DFT results

ReS₂SnTe₂ in Imm2 was studied in SevenNet-l3i5 (machine-learned potential), where its E_form equals -0.30 eV atom⁻¹.
Within PBE, ordered Ba₀.₅Ca₀.₅AuSi in Pmm2 is found to have an E_form of -0.58 eV atom⁻¹.
Within revPBE+D3(BJ), ordered GaP₀.₈Sb₀.₂ in Imm2 (remark: doubtful: it includes the strain energy of another functional's geometry) is found to have an E_form of -0.27 eV atom⁻¹.
L11 PtAg in R-3m was studied in PBE, where its E_form equals -0.05 eV atom⁻¹.
Within PBE, Zn4SSeTe2 in P3m1 is found to have an E_form of -0.57 eV atom⁻¹.
SnSi5C4Ge2 in P3m1 was studied in PBE, where its E_form equals 0.34 eV atom⁻¹.
Within RPBE, CaO₂OsS in P4/mmm (remark: doubtful: it includes the strain energy of another functional's geometry) is found to have an E_form of -1.11 eV atom⁻¹.
Cs₂F₉KMn₃ in R3m was studied in PBE+U, where its E_form equals -2.98 eV atom⁻¹.
moissanite-6H (CSi) (initial space group P63mc, form 1) was studied in revPBE+D3(BJ) (remark: doubtful: it includes the strain energy of another functional's geometry), where its E_form equals -0.36 eV atom⁻¹. When CSi (P63mc) is measured, the formation enthalpy is -65.2 kJ/mol (6H, 298 K).
Cr₅Cu₅DyFe₂ in Imm2 was studied in PBE, where its E_form equals 0.17 eV atom⁻¹.
A sheet of Bi3SbSe6 was studied in MACE-MPA-0+D3(BJ) (machine-learned potential), where its E_form equals -0.35 eV atom⁻¹.
Within WC, Fe₂NiPt in P2/m (remark: doubtful: it includes the strain energy of another functional's geometry) is found to have an E_form of -0.05 eV atom⁻¹.
Within MS2, Br₆PbTi in R3 (remark: doubtful: it includes the strain energy of another functional's geometry) is found to have an E_form of -1.19 eV atom⁻¹.
Within SCAN, AgF₃Li₂ in P3̄m1 (remark: doubtful: it includes the strain energy of another functional's geometry) is found to have an E_form of -2.50 eV atom⁻¹.
GeI₂P₂Zn₂ in C2 was studied in PET-OMat-S+D3(BJ) (machine-learned potential), where its E_form equals -0.18 eV atom⁻¹.
Al₃As₂P in Cm was studied in PBE+D3 (remark: doubtful: it includes the strain energy of another functional's geometry), where its E_form equals -0.53 eV atom⁻¹.
CuSb₂TlZn in Pmmm was studied in PBEsol (remark: doubtful: it includes the strain energy of another functional's geometry), where its E_form equals 0.18 eV atom⁻¹.
C₆Si₅Sn in P3m1 was studied in PBEsol, where its E_form equals -0.01 eV atom⁻¹.
Within PBE, BiCuLi₂ in Fm3̄m is found to have an E_form of -0.22 eV atom⁻¹.
Within r²SCAN, Ag2ZnSiH8 in P3m1 (remark: doubtful: it includes the strain energy of another functional's geometry) is found to have an E_form of 0.38 eV atom⁻¹.
Within PBE, Ba₂Sn₃ in Immm is found to have an E_form of -0.55 eV atom⁻¹.
Ni₄PdSi₁₀ in Immm was studied in PBEsol (remark: doubtful: it includes the strain energy of another functional's geometry), where its E_form equals -0.40 eV atom⁻¹.
Within PBE+U, CoCu₃Fe₂O₆ in C2/m is found to have an E_form of -1.10 eV atom⁻¹.
Within r²SCAN, B₂MnP₂Rh in Pm (remark: doubtful: it includes the strain energy of another functional's geometry) is found to have an E_form of -0.10 eV atom⁻¹.